{"compound": "amorphous In-Zn oxide (In:Zn = 1:5)", "system": "O atom (of a hydroxyl; neighbours Zn at 1.93 Å (which has 4 O), Zn at 1.93 Å (4 O); H at 1.022 Å; 1.02 Å from the defect) at interstitial H (charge -1; as a hydroxyl; nearest metals Zn at 2.4 Å, Zn at 2.6 Å, Zn at 2.7 Å, Zn at 2.9 Å and Zn at 3.0 Å)", "method": "HSE06 on r2SCAN geometries", "remark": "such values missed their lab check; a learned potential made the glass; it may ionize in a larger cell; metals trap two of the electrons, and in HSE06 such forms are almost never as stable as charge +1", "quadrupole coupling C_Q of ¹⁷O [MHz]": -4.36, "field-gradient asymmetry η": 0.89}
{"compound": "a free-standing (110) film of 6 cation layers cut from rutile (P42/mnm) SnO2", "system": "2×1 cell, bare, doped with 1 Ti for Sn per 43 Å² cell, dopants in the second cation layer", "method": "r2SCAN+rVV10", "remark": "not checked against measurements", "mean effective coordination number of Ti": 5.9, "mean bond length of Ti [Å]": 1.981, "mean Bader charge of Ti [e]": 2.40, "mean change in the bond vectors far from the dopants [Å]": 0.00}
{"compound": "wurtzite ZnO", "space_group": "P63mc", "system": "Al on Zn's site next to Cu on Zn's site, charge +1, Cs symmetry, atom: the defect's Al, with 4 O as neighbours", "method": "r²SCAN", "on-site force constant (stiffest axis, with all other atoms held) [eV/Å²]": 25.7, "on-site force constant (middle axis, with all other atoms held) [eV/Å²]": 24.8, "on-site force constant (softest axis, with all other atoms held) [eV/Å²]": 24.5}
{"compound": "beta-Ga2O3", "space_group": "C2/m, no. 12", "system": "Li_i, charge state +1", "method": "PBEsol (partly with r2SCAN force constants) + T-matrix", "remark": "not checked against measurements; the defect's scattering is probably a little low; a charged defect's resonance can depend on the cell's size", "lowest resonant phonon-scattering frequency (sharp or broad, from the scattering phase shifts) [THz]": 2.4}
{"compound": "breakup of surface-bound CH3OH into adsorbed CH3 and OH fragments on the (10-15) face of ruthenium already carrying 8.9 CO per square nanometer", "system": "slab area 1.35 × 10⁻¹⁴ cm² per cell", "method": "r2SCAN+rVV10//rev-vdW-DF2", "remark": "not checked against measurements; the layer rearranges into a higher form than its reference, and a lower one may exist; the search may have missed a lower arrangement of the layer", "reaction energy (each species adsorbed separately) [eV]": -0.76}
{"compound": "gaseous Hf(OMe)4(NMe3)", "system": "name: tetramethoxo(trimethylamine)hafnium", "method": "binary-encounter-Bethe (BEB) theory on G0W0 levels//ωB97X-D3(BJ)", "remark": "not checked against measurements", "total electron-impact ionization cross section at 70 eV [Å²]": 36.5, "total electron-impact ionization cross section at 100 eV [Å²]": 36.0, "total electron-impact ionization cross section at 200 eV [Å²]": 29.2, "total electron-impact ionization cross section at 500 eV [Å²]": 17.4, "total electron-impact ionization cross section at 1000 eV [Å²]": 10.6}
{"compound": "Ge dangling bond (backed by two Si and one Ge) with N in place of the Ge near the interface of SiO2 on relaxed Si0.5Ge0.5(001)", "system": "1.4 angstroms inside the Si0.5Ge0.5 from interface 1", "method": "r²SCAN", "remark": "one site in one model; not checked against measurements", "passivation reaction energy (negative if exothermic) exchanging atoms with N2 molecules and Ge (Fermi level at mid-gap of Si0.5Ge0.5) [eV]": -0.66}
{"compound": "amorphous InZnO_x (In/Zn = 1/1)", "system": "Zn atom (bonded to 4 O; 3.69 Å from the defect) at an O vacancy (charge 0; the missing O was bonded to 1 In and 2 Zn; nearest metals In at 1.2 Å, Zn at 1.8 Å, Zn at 1.8 Å, In at 3.4 Å and Zn at 3.5 Å)", "method": "r²SCAN", "remark": "not checked against measurements; a learned potential made the glass; with the core hole its sign may differ", "initial-state Zn 1s binding-energy shift (relative to its element's mean in the defect-free film) [eV]": -0.13, "initial-state Zn 1s binding-energy shift (relative to the same atom without the defect) [eV]": -0.07}